First-principles data

Q: What does r²SCAN + spin-orbit coupling give for holes in Sr4CaF10 (I4/m)?
A: The thermopower at 300 K for a doping level of 1e+18 cm⁻³ is 762 μV/K, the thermopower at 300 K for a doping level of 1e+19 cm⁻³ is 564 μV/K, the thermopower at 300 K for a doping level of 1e+20 cm⁻³ is 367 μV/K and the thermopower at 300 K for a doping level of 1e+21 cm⁻³ is 183 μV/K.